Calculated properties

Formula & Symmetry & System & Method & Heat of formation [eV atom⁻¹] & expt. \\
\hline
Ta3Fe2Si3C & P6_3/mcm, no. 193 & nonmagnetic calculation & DFT (PBE) & -0.46 & - \\
CoNi5Ir & Cmcm, no. 63 & - & DFT (r2SCAN) & 0.03 & - \\
YCo2B6 & Immm, no. 71 & - & DFT (PBE) & -0.48 & - \\
Mg3Au & P6_3/mmc, no. 194 & - & DFT (PBEsol) & -0.40 & - \\
Pt2Be & I4/mmm, no. 139 & - & DFT (r2SCAN) & -0.59 & - \\
NaMn2O4 & P2/m, no. 10 & - & r2SCAN+U & -1.97 & - \\
LuGeF5 & P21 & - & DFT (PBE) & -3.17 & - \\
BiCmCl6 & P-3, no. 147 & - & r2SCAN+D4 & -1.89 & - \\
double perovskite Pb2MnWO6 & Pnma, no. 62 & - & r2SCAN+U & -1.89 & - \\
Y2NiAl & Amm2, no. 38 & - & DFT (r2SCAN) & -0.36 & - \\
TaW & Pnma, no. 62 & - & DFT (PBE) & -0.07 & - \\
Ca2Fe2O5 & Ima2, no. 46 & - & DFT (PBEsol) & -2.12 & Ca2Fe2O5 (Pnma): formation enthalpy = -2133.8 kJ/mol (298 K) \\
NbO & P-6m2, no. 187 & - & DFT (PBE) & -1.43 & NbO (Pm-3m): formation enthalpy = -419.7 kJ/mol (298 K) \\
CaSiN2 & I-42d & - & r2SCANh & -1.44 & - \\
Ti5B4N3 & P-3m1 & - & DFT (PBE) & -1.36 & - \\
KOH·4H2O & P1, no. 1 & nonmagnetic calculation & r2SCAN+rVV10 & -1.16 & - \\